compound & symmetry & case & method & remark & result & measured \\
\hline
α-MoMnO$_{4}$ & - & Co substitutional on Mn (Co$_{\mathrm{Mn}}$) (site 2 of 2), 1 out of 4 & r2SCAN & not the ground state; doubtful & calculated largest energy gap near the Fermi level 1.096 eV; calculated electronic gap between occupied and empty levels 1.096 eV & - \\
Zn$_{2}$BaAsSb & P4/nmm, No. 129 & - & mBEEF & - & D(E) averaged from about 0.2 eV below to about 0.2 eV above E$_{F}$ 0.249 states/eV per atom & - \\
V-Ir compound V$_{8}$Ir & I4/mmm, No. 139 & (1 0 0)-oriented surface, 13.3-Å-thick slab & HSE06 & doubtful: it includes the strain energy of another functional's geometry & specific surface energy 3.15 J m-2 & - \\
La$_{2}$Ni$_{4}$AuSb$_{3}$ (lanthanum nickel gold antimonide) & P$\bar{4}$m2, No. 115 & Ag substitutional on Au (Ag$_{\mathrm{Au}}$), 1 out of 4 & r2SCAN & - & lattice parameter along the a axis 4.444 Å; c 10.00 Å; mean dopant–neighbour distance over the 4 closest atoms 2.559 Å; relative variation of the volume per atom -0.023 % & - \\
KLiZnTe$_{2}$ (potassium lithium zinc telluride) & C2/m, No. 12 & (1 0 0)-oriented surface, 12.0-Å-thick slab & LDA & doubtful: it includes the strain energy of another functional's geometry & specific surface energy 0.41 J m-2 & - \\
Zr$_{2}$HfSe$_{3}$Te$_{3}$ & P3m1, No. 156 & S substitutional on Te (S$_{\mathrm{Te}}$) (site 3 of 3), 1 out of 12 & r2SCAN+D3(BJ) & - & lattice parameter along the a axis 3.849 Å; c 19.53 Å; mean dopant–neighbour distance over the 3 closest atoms 2.539 Å; relative variation of the volume per atom -0.596 % & - \\
HfSnO$_{4}$ (hafnium tin oxide) & - & (001) slab, thickness t ≈ 10 Å (ordered-cell indices) & HSEsol & - & calculated minimum vertical band gap 3.924 eV & - \\
LiNbO3-type ZnSnO3 & R3c & Ge substituting for Sn, 1 in 8 & rSCAN & - & calculated largest energy gap near the Fermi level 1.947 eV; calculated electronic gap between occupied and empty levels 1.947 eV & undoped ZnSnO3 (R3c): band gap = 3.4 eV \\
SnGe$_{2}$ (tin germanide) & I4$_{1}$/amd, No. 141 & (0 0 1)-oriented surface, 18.0 Å thick hydrogen-passivated film & r2SCAN & - & nucleus-to-nucleus film thickness excluding hydrogen atoms 16.49 Å; shortest distance between non-H atoms 2.512 Å & - \\
Ru-Fe-Ga compound Ru$_{4}$FeGa$_{5}$ & P4/mmm, No. 123 & - & HSE03 & - & calculated energy gap 0.00 eV & - \\
VNi$_{14}$Ge (vanadium nickel germanide) & P4/mmm, No. 123 & neutral interstitial O (O$_{\mathrm{i}}$), 32-atom supercell & PBEsol & - & D(E) averaged from about 0.4 eV below to about 0.4 eV above E$_{F}$ 1.382 states/eV per atom; DOS spin polarization near E$_{F}$ -28.14 %; net spin magnetization integrated over the cell 7.02 μB; maximum local spin moment 0.483 μB & - \\
La$_{2}$OS$_{2}$ & Ibam, No. 72 & neutral O vacancy (V$_{\mathrm{O}}$), 30-atom supercell & DSH & doubtful: the moment doesn't fit the electron count, so bands are partly filled on this k-mesh & calculated largest energy gap near the Fermi level 1.884 eV; calculated electronic gap between occupied and empty levels 0.000 eV; net spin magnetization integrated over the cell 1 μB; maximum local spin moment 0.071 μB & - \\
D88 Ti$_{5}$Si$_{3}$ & - & Rh substitutional on Ti (Rh$_{\mathrm{Ti}}$) (8-fold site), 1 out of 20 & mBEEF & - & D(E) averaged from about 0.4 eV below to about 0.4 eV above E$_{F}$ 0.678 states/eV per atom & - \\
Y$_{6}$GeTe$_{3}$Se$_{2}$ & C2/m, No. 12 & Cl substitutional on Te (Cl$_{\mathrm{Te}}$) (site 1 of 2), 1 out of 9 & PBEsol & - & D(E) averaged from about 0.4 eV below to about 0.4 eV above E$_{F}$ 0.415 states/eV per atom & - \\
Sc$_{2}$AlNbO$_{7}$ (scandium aluminum niobium oxide) & Cm, No. 8 & (0 1 0)-oriented surface, 13.3-Å-thick slab & SevenNet-l3i5 (machine-learned potential) & - & specific surface energy 1.10 J m-2 & - \\
Pb$_{3}$O$_{4}$ (lead oxide) & Pbam, No. 55 & Zn substitutional on Pb (Zn$_{\mathrm{Pb}}$) (site 2 of 2), 1 out of 12 & rev-vdW-DF2 & - & calculated largest energy gap near the Fermi level 0.958 eV; calculated electronic gap between occupied and empty levels 0.958 eV & undoped Pb3O4 (P42/mbc): band gap = 2.1 eV (diffuse reflectance spectroscopy) \\
Ba-Mg-Rh-Cu compound Ba$_{4}$Mg$_{2}$RhCu & P$\bar{6}$m2, No. 187 & neutral Rh-on-Mg antisite defect (Rh$_{\mathrm{Mg}}$) (next to 3 Rh), 32-atom supercell & r2SCAN & - & average nearest-neighbor outward relaxation at the defect site -0.033 Å; maximum host-atom displacement Δr$_{max}$ 0.188 Å & - \\
PtAg2Cu3 & R3m & - & PBEsol & - & elastic constant C$_{33}$ 263.3 GPa; elastic constant C$_{44}$ 40.11 GPa; Poisson's ratio (Voigt–Reuss–Hill average) 0.344; polycrystalline P-wave velocity 4.474 km/s; transverse acoustic velocity v$_{T}$ in polycrystalline form 2.182 km/s; Debye temperature Θ$_{D}$ from the average sound velocity 303.6 K & - \\
SrCaMgP2 & - & (110) film, about 8 Å thick (on the ordered crystal's own axes) & HISS & - & calculated minimum vertical band gap 1.601 eV & - \\
BaSrCaAg3O6 & Cm & - & SevenNet-l3i5 (machine-learned potential) & - & highest Γ-point phonon frequency of the simulation cell 515.2 cm^-1 & - \\
Sn$_{3}$CdS$_{4}$ (tin cadmium sulfide) & Pm$\bar{3}$m, No. 221 & - & PET-MAD-S 1.6 (machine-learned potential) & - & cell volume per atom 23.6 Å³ per atom & - \\
Au-Sn-Bi compound Au$_{2}$SnBi & Pmmn, No. 59 & - & PET-OMAD-S (machine-learned potential) & - & B$_{0}$ 85 GPa & - \\
Pd$_{2}$TeSe$_{6}$ & P$\bar{3}$1m, No. 162 & - & PBEsol & doubtful: it relaxed to a cell whose proportions differ from the given one's by over 8% & elastic constant C$_{33}$ 80.73 GPa; elastic constant C$_{44}$ 41.73 GPa; Poisson's ratio (Voigt–Reuss–Hill average) 0.333; polycrystalline P-wave velocity 3.982 km/s; transverse acoustic velocity v$_{T}$ in polycrystalline form 1.991 km/s; Debye temperature Θ$_{D}$ from the average sound velocity 241.8 K & - \\
Ga-III & I4/mmm, No. 139 & (1 1 0)-oriented surface, 6.0-Å-thick slab & LDA & doubtful: it includes the strain energy of another functional's geometry & specific surface energy 0.80 J m-2 & Ga (Cmce): mean surface energy = 0.77 J/m² (293 K) \\
Mg-Rh-Cu-In compound Mg$_{3}$RhCu$_{2}$In$_{3}$ & P$\bar{6}$2m, No. 189 & (10$\bar{1}$0)-oriented surface, 19.7-Å-thick slab & PBEsol & - & D(E) averaged from about 0.2 eV below to about 0.2 eV above E$_{F}$ 0.377 states/eV per atom & - \\
Mg-Au-Ag compound MgAu$_{6}$Ag & P$\bar{6}$m2, No. 187 & neutral Au vacancy (V$_{\mathrm{Au}}$) (site 1 of 2), 24-atom supercell & PBEsol & - & D(E) averaged from about 0.4 eV below to about 0.4 eV above E$_{F}$ 0.277 states/eV per atom & - \\
IrPTe & Pmn21 & (010) surface, 19.6 Å film & sX-LDA & - & calculated energy gap 0.00 eV & - \\
Mg2HgZn3S6 & Cm & - & HSE06 & - & calculated largest energy gap near the Fermi level 2.760 eV; calculated electronic gap between occupied and empty levels 2.760 eV & - \\
Ca-Au-Zn-Al compound Ca$_{2}$Au$_{3}$Zn$_{4}$Al & C222, No. 21 & - & optPBE-vdW & - & D(E) averaged from about 0.4 eV below to about 0.4 eV above E$_{F}$ 0.437 states/eV per atom & - \\
Ga$_{3}$Pt$_{2}$Rh$_{10}$La$_{6}$As$_{9}$ & C2, No. 5 & close dopant pair & r2SCAN & - & D(E) averaged from about 0.4 eV below to about 0.4 eV above E$_{F}$ 0.581 states/eV per atom & - \\
ZnCd$_{5}$S$_{5}$Se & Cm, No. 8 & - & r2SCAN & - & lattice parameter along the a axis 15.30 Å; b lattice parameter 4.113 Å; c 9.833 Å & - \\
La-Ag-Sn compound La$_{4}$Ag$_{3}$Sn & I4/mmm, No. 139 & - & r2SCAN & - & D(E) averaged from about 0.4 eV below to about 0.4 eV above E$_{F}$ 0.969 states/eV per atom & - \\